[optB88-vdW] PtZrSe3Te (space group #156), neutral Pt-site vacancy, 24-atom simulation cell, with respect to the elemental phases (remark: doubtful: it includes the strain energy of another functional's geometry): E_f = 2.63 eV
[optB88-vdW] A7 elemental antimony(11-20) slab, film 8.8 angstroms in thickness (remark: doubtful: it includes the strain energy of another functional's geometry): surface energy = 0.49 J/m^2
[PET-MAD-S 1.6 (machine-learned potential)] HfZrSiGe (space group Pmn21) (remark: without LO-TO splitting): maximum zone-center phonon frequency (no LO-TO splitting) = 336 1/cm
[PBE] In5Ga3N8 (space group P-4), neutral Ga-on-In antisite (site 1 of 4), 32-atom cell: mean outward relaxation of the nearest neighbours around the defect = -0.156 angstrom, maximum change in position of a host atom = 0.158 angstrom